1. Pt2PbSrBa2O6 (space group Cm), +0.8% biaxial strain in the (010) plane: r²SCAN energy relative to the unstrained cell 1.228 meV/atom, mean in-plane stress, positive in tension 1.449 GPa
2. ordered Sn0.25Si0.75 (space group P-3m1), +4.5% uniaxial strain along [0001]: PBEsol energy relative to the unstrained cell 21.29 meV/atom, uniaxial stress, positive in tension 6.418 GPa
3. GeTe2 (space group Pbcn), +6.75% shear strain between [100] and [001]: HSE06 energy relative to the unstrained cell 10.67 meV/atom, shear stress 1.673 GPa
4. ordered In0.25Al0.75P0.5As0.5 (space group R3m), -1% biaxial strain in the (0001) plane: SevenNet-0 (machine-learned potential) energy relative to the unstrained cell 2.013 meV/atom, mean in-plane stress, positive in tension -1.391 GPa
5. Li2O (space group Pnma), -0.8% uniaxial strain along [100]: LDA energy relative to the unstrained cell 0.310 meV/atom, uniaxial stress, positive in tension -1.524 GPa
6. wolframite-type TaScO4 (space group P2/c), -1% uniaxial strain along [100]: r²SCAN energy relative to the unstrained cell 0.605 meV/atom, uniaxial stress, positive in tension -1.647 GPa
7. ordered In0.25Ga0.75N (space group P-4m2), +1.5% uniaxial strain along [100]: PET-OMat-S+D3(BJ) (machine-learned potential) energy relative to the unstrained cell 2.052 meV/atom, uniaxial stress, positive in tension 3.438 GPa
8. KNbO3 (space group P4mm), -2% uniaxial strain along [001]: SevenNet-l3i5 (machine-learned potential) energy relative to the unstrained cell 1.615 meV/atom, uniaxial stress, positive in tension -2.031 GPa
9. rock-salt ScN (space group Fm-3m), +3% biaxial strain in the (110) plane, other dimensions held: OFR2 energy relative to the unstrained cell 30.79 meV/atom, mean in-plane stress, positive in tension 14.20 GPa
10. AlInMgO4 (space group R3m), +2% uniaxial strain along [0001]: PBEsol energy relative to the unstrained cell 2.617 meV/atom, uniaxial stress, positive in tension 3.927 GPa
11. Al2GaP3 (space group P3m1), -2.4% uniaxial strain along [0001], other dimensions held: GFN1-xTB (tight binding) energy relative to the unstrained cell 5.182 meV/atom, uniaxial stress, positive in tension -3.349 GPa
12. chalcopyrite MgSiAs2 (space group I-42d), +3% biaxial strain in the (001) plane: r²SCAN energy relative to the unstrained cell 9.105 meV/atom, mean in-plane stress, positive in tension 2.032 GPa
13. Cu3AsS4 (space group P-43m), +2.4% biaxial strain in the (001) plane, other dimensions held: HSE06 energy relative to the unstrained cell 10.08 meV/atom, mean in-plane stress, positive in tension 3.443 GPa
14. ordered Sn0.1Ge0.3Si0.6 (space group Imm2), +1.5% biaxial strain in the (100) plane: BEEF-vdW energy relative to the unstrained cell 5.104 meV/atom, mean in-plane stress, positive in tension 2.418 GPa
15. antiperovskite SnCa3O, -4.5% uniaxial strain along [111]: GAM energy relative to the unstrained cell 18.25 meV/atom, uniaxial stress, positive in tension -5.428 GPa
16. ordered Mg0.5Cd0.5S0.5Se0.5 (space group Pmm2), +0.8% biaxial strain in the (010) plane: BEEF-vdW energy relative to the unstrained cell 0.721 meV/atom, mean in-plane stress, positive in tension 0.643 GPa
17. rhombohedral InSe, -1.2% biaxial strain in the (0001) plane: PET-OMat-S+D3(BJ) (machine-learned potential) energy relative to the unstrained cell 1.989 meV/atom, mean in-plane stress, positive in tension -0.916 GPa
18. Ga2CuLiSe2S2 (space group C2), +2.4% biaxial strain in the (010) plane, other dimensions held: r²SCAN energy relative to the unstrained cell 8.989 meV/atom, mean in-plane stress, positive in tension 2.734 GPa
19. ZnNiNa2O4 (space group P2/m), +1.2% uniaxial strain along [100]: HSE06 energy relative to the unstrained cell 0.945 meV/atom, uniaxial stress, positive in tension 2.471 GPa
20. RbLi2BiBr3Cl3 (space group P1), +1% biaxial strain in the (100) plane, other dimensions held: LDA energy relative to the unstrained cell 0.703 meV/atom, mean in-plane stress, positive in tension 0.365 GPa
21. ordered In0.6Ga0.4P0.8Sb0.2 (space group R3m), +1.6% biaxial strain in the (0001) plane, other dimensions held: N12 energy relative to the unstrained cell 5.641 meV/atom, mean in-plane stress, positive in tension 2.326 GPa
22. B-Ta2O5 (space group C2/c), -0.5% biaxial strain in the (001) plane: r²SCAN+SOC energy relative to the unstrained cell 0.552 meV/atom, mean in-plane stress, positive in tension -1.483 GPa
23. Hf4RhIn (space group P4/mmm), +2.4% biaxial strain in the (001) plane: PET-OMAD-S (machine-learned potential) energy relative to the unstrained cell 6.868 meV/atom, mean in-plane stress, positive in tension 2.423 GPa
24. Ga7N2P2As3 (space group R3m), +0.75% biaxial strain in the (0001) plane: GFN1-xTB (tight binding) energy relative to the unstrained cell 1.014 meV/atom, mean in-plane stress, positive in tension 1.048 GPa
25. CdAg2GeSeTe3 (space group Cm), +2% uniaxial strain along [100], other dimensions held: Hartree-Fock energy relative to the unstrained cell 2.369 meV/atom, uniaxial stress, positive in tension 1.059 GPa
26. ordered Zn0.5Cd0.5At2 (space group P222_1), +1.8% shear strain between [010] and [001]: r²SCAN energy relative to the unstrained cell 0.402 meV/atom, shear stress 0.160 GPa
27. GeSi3 (space group P-4m2), +4.5% shear strain between [100] and [001]: r²SCAN energy relative to the unstrained cell 10.38 meV/atom, shear stress 3.579 GPa
28. ordered In0.2Sc0.2Al0.6N (space group R3m), -1.2% uniaxial strain along [0001]: r²SCAN+D3(BJ)+SOC energy relative to the unstrained cell 1.876 meV/atom, uniaxial stress, positive in tension -4.127 GPa
29. Fe3V (space group Pm-3m), -0.5% uniaxial strain along [111]: CHGNet 0.3.0 (machine-learned potential) energy relative to the unstrained cell 0.185 meV/atom, uniaxial stress, positive in tension -1.028 GPa
30. Au, -1.5% uniaxial strain along [001]: r²SCAN+SOC (remark: doubtful: the k-mesh, or the interpolation on it, may be too coarse) energy relative to the unstrained cell -0.553 meV/atom, uniaxial stress, positive in tension 0.085 GPa
31. 4H-Ge (space group P63/mmc), +3.6% biaxial strain in the (11-20) plane: PBEsol energy relative to the unstrained cell 26.86 meV/atom, mean in-plane stress, positive in tension 4.564 GPa
32. triclinic CaGe2O5, +2% biaxial strain in the (100) plane: r²SCAN+D3(BJ)-ATM energy relative to the unstrained cell 8.497 meV/atom, mean in-plane stress, positive in tension 5.906 GPa